r2SCAN meta-GGA predicts that mullite-type Mn$_{2}$BiO$_{5}$ has an energy of cohesion of 4.74 eV atom⁻¹.

r2SCAN meta-GGA predicts that barium pentatitanate (BaTi$_{5}$O$_{11}$) (P2$_{1}$/c, monoclinic) has an energy of cohesion of 6.71 eV atom⁻¹.

RPA predicts that bowieite (rhodium(III) sulfide) (r2SCAN-optimized structure) has an energy of cohesion of 4.45 eV atom⁻¹. When it is measured, the cohesive energy is 4.61 eV per atom.

r2SCAN meta-GGA predicts that H4B2O4 (P21/c) has an energy of cohesion of 4.71 eV atom⁻¹.

r2SCAN meta-GGA gives AuHf (P4/nmm, tetragonal) an energy of cohesion of 5.50 eV atom⁻¹.

r2SCAN meta-GGA predicts that lutetium oxide (Lu$_{2}$O$_{3}$) (Ia-3, cubic) has an energy of cohesion of 7.30 eV atom⁻¹.

r2SCAN meta-GGA gives Li2TiGeO5 (P4/nmm) an energy of cohesion of 5.41 eV atom⁻¹.

RPA gives CrB-type YSi (Cmcm) (on the r2SCAN structure) an energy of cohesion of 5.26 eV atom⁻¹.

r2SCAN meta-GGA gives cobalt antimonate (CoSb$_{2}$O$_{6}$) (P4$_{2}$/mnm, tetragonal) an energy of cohesion of 4.50 eV atom⁻¹.

r2SCAN+rVV10 gives tetragonal zirconia an energy of cohesion of 7.67 eV atom⁻¹. Experiment gives ZrO2 (phase not stated) a cohesive energy of 7.7 eV per atom (heat of atomization, solid oxide).

r2SCAN+rVV10 predicts that chromium tetraphosphide (CrP$_{4}$) (C2/c, monoclinic) has an energy of cohesion of 3.92 eV atom⁻¹.

r2SCAN meta-GGA gives YbNaP$_{2}$S$_{6}$ (P-1, triclinic) an energy of cohesion of 3.74 eV atom⁻¹.